First-principles data

DFT-PBEsol predicts that trigonal NbSi4C5 (P3m1, trigonal) (remark: doubtful: the cell is unstable against strain in DFT) has an elastic constant C11 of 417.9 GPa, an elastic constant C12 of 115.3 GPa, an elastic constant C13 of 98.26 GPa, an elastic constant C33 of 446.8 GPa and an elastic constant C44 of -267.3 GPa.

DFT (r2SCAN) predicts that orthorhombic Ir3Ru (Cmmm, orthorhombic) has a length of lattice vector a of 5.414 angstrom, a b-axis lattice constant of 7.660 angstrom, a length of lattice vector c of 2.704 angstrom, a density of 20.07 g/cm3 and a mean nearest-neighbour distance of 2.704 angstrom.

DD-r2SCANH gives CuAu-type In0.5Ga0.5P (-1% uniaxial strain along [001]) a calculated direct band gap of 1.839 eV. Experiment gives unstrained In0.5Ga0.5P (alloy, F-43m) a band gap of 1.9 eV (298 K, direct, random alloy (disordered Ga/In)).

HSE06+D3(BJ) gives monoclinic PtHf2S4Se2 (C2/m, monoclinic) a formation enthalpy of -1.32 eV/atom.

SevenNet-l3i5 (machine-learned potential) gives rhombohedral Zn4Cd3O7 (R3m, rhombohedral) a volume per atom of 14.3 Å3/atom.

MACE-MPA-0 (machine-learned potential) predicts that Hg2Zn2SeTe3 (P-4m2) has a formation enthalpy of -0.36 eV/atom.

DFT (LDA) predicts that CdI2-type titanium ditelluride (+1.5% shear strain between [1-100] and [11-20]) has a lowest zone-center optical phonon frequency (negative if imaginary) of 103.1 cm⁻¹.

DFT (r2SCAN) predicts that Ag2B2TeS2Se (C2) has a shortest S–X distance (X in the first shell) of 1.912 angstrom and a maximum first-shell S–neighbour separation r_max of 1.928 angstrom.

PET-OMAD-S (machine-learned potential) gives rhombohedral CuSr2O2Br (R-3m, rhombohedral) (remark: without LO-TO splitting) a maximum zone-center phonon frequency (no LO-TO splitting) of 644 cm⁻¹.

PET-MAD-S 1.6 (machine-learned potential) gives InSc3O6 (R-3) a G_Hill of 73.13 GPa, a Young's modulus (Voigt–Reuss–Hill average) of 188.1 GPa, an elastic constant C11 of 297.1 GPa, an elastic constant C12 of 133.2 GPa, an elastic constant C13 of 77.11 GPa and an elastic constant C33 of 198.1 GPa.

r2SCAN+D3(BJ)-ATM predicts that MgY2HfO6 (R-3) has a hole eff. mass (directional harmonic avg.) of 1.256 m₀.

hybrid DFT (HSE06) predicts that orthorhombic ordered Ba2Zn0.5Cd0.5 (Cmmm, orthorhombic) (-3% biaxial strain in the (001) plane) has a calculated E_gap of 0.00 eV.

hybrid DFT (HSE06) gives antiperovskite Mn3PtN (Pm-3m) (remark: not the ground state; without LO-TO splitting) a maximum zone-center phonon frequency (no LO-TO splitting) of 583 cm⁻¹.

hybrid DFT (HSE06) predicts that triclinic zinc metatitanate (ZnTiO3) (P-1, triclinic) has a volume per atom of 14.3 Å3/atom.

HISS predicts that triclinic ordered CdNSe1.5S1.5 (P1, triclinic) (remark: doubtful: it includes the strain energy of another functional's geometry) has an energy of mixing ΔE_mix (reference states: CdNSe3 and CdNS3, both in space group R-3) of -0.604 meV per atom.

PET-OMAD-S (machine-learned potential) predicts that tetragonal Mo2V5 (I4/mmm, tetragonal) (remark: without LO-TO splitting) has a maximum zone-center phonon frequency (no LO-TO splitting) of 284 cm⁻¹.

DFT (r2SCAN) gives rhombohedral ZnNiAgLa (R3m, rhombohedral) a calculated E_gap of 0.00 eV.

rev-vdW-DF2 predicts that Bi2S2Se (R-3m) (+1.6% uniaxial strain along [1-100]) has a lowest zone-center optical phonon frequency (negative if imaginary) of 44.79 cm⁻¹.

HISS predicts that trigonal VTiTa3N5 (P3m1, trigonal) has a DOS within ~0.2 eV of EF of 0.194 states/eV per atom.

hybrid DFT (HSE06) predicts that BeZn2Te3 (P3m1) has a calculated direct band gap of 2.736 eV.

BLYP+D3 gives rock-salt calcium oxide (+2% biaxial strain in the (110) plane, other dimensions held) a total energy per atom referenced to zero strain of 9.252 meV per atom and a mean in-plane stress (negative in compression) of 5.118 GPa.

HSEsol predicts that rhombohedral indium monosulfide (InS) (R3m, rhombohedral) has a calculated E_gap of 1.56 eV. Experimentally, InS (β, orthorhombic, Pnnm) has a band gap of 2.07 eV (indirect).

MACE-MPA-0 (machine-learned potential) predicts that Cd2Si2P3As (C2) (remark: without LO-TO splitting) has a maximum zone-center phonon frequency (no LO-TO splitting) of 425 cm⁻¹.

r2SCAN+D3(BJ) gives AgAuAl2O4 (P-6m2) (+3% uniaxial strain along [0001]) a calculated direct band gap of 2.222 eV.

DFT (r2SCAN) predicts that tetragonal NbZrAs (I4/mmm, tetragonal) (+1.6% biaxial strain in the (001) plane) has a volume per atom of 18.9 Å3/atom.

HSE06+D3(BJ) predicts that La3N2 (R-3m) (on the lattice of Y3N2) (remark: without LO-TO splitting) has a maximum zone-center phonon frequency (no LO-TO splitting) of 486 cm⁻¹.

HSE06+BSE predicts that rhombohedral Lu2MgGeO6 (R3, rhombohedral) (+1.2% biaxial strain in the (0001) plane) has a refractive index n at 589 nm with electron-hole interaction of 2.054.

hybrid DFT (HSE06) gives tetragonal BiIn4Sb2Se (I-42m, tetragonal) (+1% biaxial strain in the (100) plane) a calculated E_gap of 0.00 eV.

DFT-PBEsol gives rhombohedral IrBaAs2 (R-3m, rhombohedral) an elastic constant C13 of 64.73 GPa, an elastic constant C33 of 98.56 GPa, an elastic constant C44 of 48.88 GPa, an orientationally averaged unscreened plasma frequency of 4.186 eV, a ħω_p,ab of 4.639 eV and a Drude plasma frequency for light polarized along c of 3.087 eV.

PET-MAD-S 1.6 (machine-learned potential) gives trigonal MoHfTa2P4 (P3m1, trigonal) a volume per atom of 15.9 Å3/atom.

DFT-PBEsol gives orthorhombic ordered MoAs0.5P0.5 (Imm2, orthorhombic) a calculated E_gap of 0.00 eV.

DFT (r2SCAN) predicts that orthorhombic AuTa3 (Cmmm, orthorhombic) (remark: without LO-TO splitting) has a maximum zone-center phonon frequency (no LO-TO splitting) of 167 cm⁻¹.